Calculated properties

scission of surface-bound SiClCH3 into surface-bound CH3 and SiCl on the Si/Ti termination of Ti5Si3(0001); harmonic transition-state theory on rev-vdW-DF2 (remark: this method missed its lab check on barriers; the program warned about an electronic state); 200 °C forward rate constant, log10(k/s⁻¹) 0.0; 300 °C forward rate constant, log10(k/s⁻¹) 2.4; 400 °C forward rate constant, log10(k/s⁻¹) 4.2; log10 of the reverse rate constant in s⁻¹ at 300 °C, per site at unit coverages 0.3
step Si3H8* + Br* → SiH3SiH2SiH2* + HBr* on the C54 TiSi2(131) surface terminated by Si/Ti (setting a < b < c); harmonic transition-state theory on rev-vdW-DF2 (remark: this method missed its lab check on barriers; a bond is so stretched that an adsorbate may be little more than its pieces; the saddle has no imaginary mode on a rigid slab; close to its periodic image, so may depend on the cell's size); log10 of the reverse rate constant in s⁻¹ at 300 °C, per site at unit coverages 2.7
w-AlN, defect pair of aluminum-site germanium and a nitrogen vacancy defect, charge -2, atom: N with 3 Al at 1.87 to 1.88 Å and 1 Ge at 2.34 Å, 1.8 Å from the defect; r²SCAN ΔSCF (remark: such values missed their lab check); N 1s core-level shift relative to the perfect crystal -1.64 eV; initial-state term of ΔE_B(N 1s) (defective minus perfect crystal) -0.94 eV; screening contribution to the N 1s binding-energy shift with respect to the pristine crystal -0.70 eV
Si2N2O film on the Si(001) substrate, Si atom (bonded to 3 O at 1.63 to 1.66 Å and 1 Si at 2.47 Å; 1.4 Å from the defect's centre; 1.3 Å into the amorphous Si2N2O from the interface) at an O vacancy (charge 0; 0.1 Å into the Si from the interface) in a stack; PBEsol ΔSCF on HSE06 geometries (remark: atoms' shifts narrowly missed their lab check; one small model of the interface; the frozen core made Si's shifts 12% too large in test molecules; includes this model's interface dipole); Si 2p CLS vs. the average BE inside defect-free Si 2.68 eV; initial-state term of the Si 2p XPS chemical shift, measured from the mean peak position within the Si layer of the defect-free model 1.61 eV; Si 2p XPS shift, screening part (ref. average peak position inside defect-free silicon) 1.07 eV
theta-Al2O3 (C2/m), Si on Al's site, charge 0, spin 1/2, on the Al site with 4 O at a mean 1.77 Å, about C1 symmetry, nucleus: Al with 6 O at 1.82 to 2.01 Å, 3.28 Å from the atom with the most spin; HSE06 (remark: this charge is never the stable one; the isotropic part lacks core polarization); ²⁷Al isotropic hyperfine coupling constant 83.2 MHz; ²⁷Al anisotropic hyperfine constant b (A∥ = a + 2b) 3.73 MHz
cubic GaAs, interstitial iridium atom, lowest-energy structure taken separately for each charge; r²SCAN; relaxation volume in charge state -1 with the Fermi level at the valence band maximum 18.3 Å^3; relaxation volume (charge state -1, electron reservoir at the CBM) 0.5 Å^3; minimum dE_f/dε over defect orientations for biaxial tensile strain in the (001) plane, q = -1, E_F at the VBM -110 meV/%; largest (most positive) strain derivative of the formation energy among defect orientations, (001) biaxial tension, charge state -1, Fermi level at the valence band maximum -65 meV/%; rate of change of the formation energy with uniaxial-stress tensile strain along [110], q = -1, Fermi energy at the valence band edge, lowest value over orientations -61 meV/%; max. dE_f/dε over orientations (uniaxial stress ∥ [110], tensile ε > 0, q = -1, E_F = E_VBM) -32 meV/%
4H-SiC, defect pair of a silicon-on-carbon antisite defect and an interstitial oxygen atom, at a cubic (k) C lattice site, total spin moment 1 μB in the +1 charge state and 0 μB in the 0 charge state; HSE06 (remark: one charge is never the lowest (negative U)); charge-state transition level (+1/0) referenced to the VBM 1.09 eV; charge-state transition level (+1/0) under the CBM 2.05 eV
a free-standing (010) film of 6 cation layers cut from polar orthorhombic (Pca21) HfO2, polar axis c, with 1 H2O taken up on each face per 26 Å² cell; r²SCAN on r²SCAN+rVV10 geometries (remark: the same calculation in r2SCAN+rVV10 missed its lab check; the bare film is only metastable); energy of adsorption on the initially bare film, per H2O (negative when energetically favoured) -1.994 eV
Si(SiH3)F2-H + H2O (aqueous Si–H cleavage, H3PO4-assisted, Si cluster model), 3 additional explicit water molecules, 1 M etchant, associative mechanism; ωB97M-V/SMD//B3LYP-D4 (remark: this method missed its lab check); electronic energy change on forming the reactant complex from the isolated reactants -39.6 kJ mol⁻¹; electronic energy of TS1 (Si–O bond formation and H transfer) relative to the separated reactants 5.0 kJ mol⁻¹; electronic energy of the adduct intermediate relative to the separated reactants -24.1 kJ mol⁻¹; TS2 electronic energy referenced to the free reactants (Si-H bond-breaking and H-transfer step) 30.8 kJ mol⁻¹; E_el(product complex) − E_el(separated reactants) -100.4 kJ mol⁻¹
Pt2Si (I4/mmm), unsupported nanowire of diameter 0.77 nm with its axis along [001], made, Pt12Si6 per period, 18 atoms in total; PBEsol on rescaled r²SCAN geometries (remark: this method missed its lab check on elements' work functions; run without spin, though it may be magnetic); work function 4.93 eV
Si (Fd-3m), substitutional Tl on the Si site at the 90° Shockley partial dislocation, Burgers vector 1/6⟨112⟩, line along ⟨110⟩, glide plane (111), core structure: glide set, with the single-period reconstruction, one defect per 15.4 Å of line; HSE06 on r²SCAN geometries (remark: the same calculation in r2SCAN missed its lab check); defect–dislocation binding energy for q = -1, positive for attraction 0.76 eV; defect–dislocation binding energy for q = +1, positive for attraction 1.08 eV; defect–dislocation binding energy for q = 0, positive for attraction 0.80 eV
reaction Al(acac)I* → AlI* + acac* on Al-terminated NiAl(100), acac: acetylacetonate; rev-vdW-DF2 (remark: this method missed its lab check); barrier height from the adsorbed reactant to the transition state 0.89 eV
(010) YF3 with one additional YF3 unit, reaction Y* + 3 F* + 2 CH4(g) → YF(CH3)2(g) + 2 HF(g) at the added Y atom (originally bonded to 6 F), surface area of 1.66 nm² per cell; r²SCAN+rVV10 (remark: this method missed its lab check on which materials etch); overall reaction energy, normalized per atom removed 8.99 eV
a free-standing (001) film of 6 cation layers cut from polar orthorhombic (Pca21) ZrO2, polar axis c, 1×2 cell, with 2 × (OH⁻ added on the positive face and H⁺ added on the negative face), doped with 2 Gd for Zr and 1 O vacancy per 53 Å² cell, dopants in the outermost cation layer at the polarization's negative face; r²SCAN+rVV10 (remark: not checked against measurements; includes a lasting rearrangement of the host); mean bond-vector displacement upon doping in cation plane 1, counted from the positive polarization face 0.01 Å; mean bond-vector displacement upon doping in cation plane 2, counted from the positive polarization face 0.01 Å; mean bond-vector displacement upon doping in cation plane 3, counted from the positive polarization face 0.03 Å; mean bond-vector displacement upon doping in cation plane 4, counted from the positive polarization face 0.08 Å; mean bond-vector displacement upon doping in cation plane 5, counted from the positive polarization face 0.34 Å; mean bond-vector displacement upon doping in cation plane 6, counted from the positive polarization face 0.49 Å
aqueous H2O2/NH3 oxidation of the edge SiH2-Si bond on an H-terminated Si10 cage representing Si(100), +3 explicit H2O, [preassociated etchant] = 1 M, stepwise oxidation; ωB97M-V/C-PCM//B3LYP-D4 (remark: this method missed its lab check; the change with temperature is unreliable); base-10 logarithm of the per-bond Eyring rate in s⁻¹ at 80 °C and a pre-associated etchant concentration of 1 mol L⁻¹ -2.0
short-circuited capacitor of tetragonal P4mm PbTiO3 (001) between a SrO-terminated SrRuO3(001) bottom electrode and a Pt(001) top electrode, 17 cation layers ending in TiO2, cubic perovskite SrRuO3 and fcc Pt coherently strained to the film, ideal abrupt interfaces, single-domain, P ↓ spontaneously reversed from P ↑; LDA on r²SCAN+rVV10 geometries (remark: the same calculation in HSE06 missed its lab check; carriers spilled into the film in r2SCAN+rVV10, so barriers and fields reflect a pinned band edge, not the interface); φ_Bn at the interface where P points from the electrode into the film 0.54 eV; n-type Schottky barrier with polarisation pointing towards the interface -0.30 eV; hole Schottky barrier height with polarization pointing away from the interface 1.05 eV; hole barrier Φ_h at the interface with positive bound polarization charge 1.89 eV
Ta4N3 (I4/mmm), interstitial fluorine atom, p(F2) = 1 bar, compound formation neglected; r²SCAN (remark: not checked against measurements); log₁₀ solubility of F (F/host atomic ratio) at 100 °C -5.2; log₁₀ solubility of F (F/host atomic ratio) at 400 °C -4.7; log₁₀ solubility of F (F/host atomic ratio) at 800 °C -4.4
the reaction CH3CH2I* → C2H5* + I* on Ir(111) precovered with 1.9 (MeCp) per nm², 1.61 nm² cell; harmonic transition-state theory on r²SCAN+rVV10//rev-vdW-DF2 (remark: the same calculation in rev-vdW-DF2 missed its lab check on clean surfaces' barriers; any barrier to entering the layer is left out; further bonds break past the saddle); log₁₀ of the reaction probability per gas-surface collision at 300 °C, without blocking by the layer 0.0
reaction Ni(CH2CHCH2)(Cp)* → Ni(CH2CHCH)(Cp)* + H* on Si-terminated NiSi2(111) precovered with 5.2 I per nm², in-plane cell area 1.15 nm²; optB88-vdW//rev-vdW-DF2 (remark: the same calculation in rev-vdW-DF2 missed its lab check on clean surfaces' barriers; the barrier may be too high, as the path starts above the reactants' lowest state; the barrier may be too low, as DFT didn't follow the whole path); barrier height from the adsorbed reactant to the transition state 0.94 eV
CaF2 (Fm-3m), defect pair of a calcium vacancy defect and an interstitial hydrogen atom, charge -1, C2v symmetry, local vibrational mode: the 3rd highest of 4, a bend or wag of H across its bonds to F and F; RPBE at r²SCAN's lattice; harmonic frequency calculated in the 72-atom host supercell with one k-point 1187 cm⁻¹
amorphous Ga-Zn oxide (Ga:Zn = 1:1), O atom (of a hydroxyl; neighbours Ga at 1.93 Å (which has 5 O), Zn at 1.98 Å (4 O), Zn at 2.31 Å (5 O); H at 0.972 Å; 0.97 Å from the defect) at interstitial H (charge -1; as a hydroxyl; nearest metals Zn at 2.4 Å, Ga at 2.4 Å, Zn at 2.4 Å, Zn at 2.6 Å and Ga at 3.2 Å); r²SCAN (remark: not checked against measurements; a learned potential made the glass; metals trap two of the electrons; includes a lasting rearrangement of the glass; without the cell's charged background, about 0.2 eV higher per unit of positive charge; with the core hole its sign may differ); O 1s BE shift (initial state only) vs. mean O BE of the defect-free film 0.92 eV; ΔE_B(O 1s, initial state) with respect to the same site in the defect-free cell 0.45 eV
initially bare NbN(100), after replacing 2.6 N per nm² by 3 F each, reaction N(surface) + 3/2 F2(g) → 3 F(surface) + 1/2 N2(g), 0.78 nm² cell; rev-vdW-DF2//r²SCAN+rVV10 (remark: not checked against measurements); mean differential reaction energy over the range from zero to this coverage -10.43 eV
amorphous In-Ga-Zn oxide (In:Ga:Zn = 2:1:2), O atom (bonded to 2 In and 1 Ga; 3.83 Å from the defect) at interstitial H (charge +1; as a hydroxyl; nearest metals Ga at 2.4 Å, Zn at 2.4 Å, Ga at 2.9 Å, Zn at 3.0 Å and In at 3.3 Å); r²SCAN (remark: not checked against measurements; a learned potential made the glass; without the cell's charged background, about 0.2 eV higher per unit of positive charge; with the core hole its sign may differ); O 1s BE shift (initial state only) vs. mean O BE of the defect-free film 0.68 eV; ΔE_B(O 1s, initial state) with respect to the same site in the defect-free cell 0.16 eV
wurtzite GaN (P63mc), In on Ga's site next to interstitial N, net spin 1 μB at charge +2 and 2 μB at charge +1; r²SCAN (remark: the pair isn't bound at some charges; one charge would lose its carrier to a band; this method missed its lab check); charge-state transition level (+2/+1) referenced to the VBM -0.05 eV; charge-state transition level (+2/+1) under the CBM 2.42 eV